compound; system; method; remark; E_seg vs. substitutional solute in bulk Ru (E_seg < 0: segregation favored) [eV]
hcp Ru (11-22)[1-100] symmetric tilt grain boundary containing Co; substituting on the most open Ru site, one solute atom per 0.95 nm²; DFT (r2SCAN); this method missed its lab check; -0.05